{"compound": "Si(001)-(2×1) slab with the remaining surface sites passivated by hydrogen", "system": "band of the Si-H stretch of SiH bonded to Cl and two Si (one mode per cell) at the reacting site before the step Cl* + H* → HCl(g) (with one atom from each of two neighbouring top atoms that aren't dimerised (SiH-Cl and GeH-H); each site atom also has an outer H), simulation cell of 2.4 nm²", "method": "DFT (PBEsol)", "remark": "not checked against measurements", "infrared intensity (per cell, field normal to the surface) [km/mol]": 0.0}
{"compound": "a-SiO2 (4.1 OH/nm²)", "system": "band of the O-H stretch of OH bonded to Si (2 modes per cell) at the reacting site before the step O-H* + Si(nPr)Cl3 → O-Si(nPr)Cl2* + HCl, simulation cell of 1.5 nm²", "method": "DFT (PBEsol)", "remark": "not checked against measurements; one small patch, and a learned potential made the glass; rough, from few k-points", "infrared intensity (per cell, summed over both in-plane directions) [km/mol]": 160}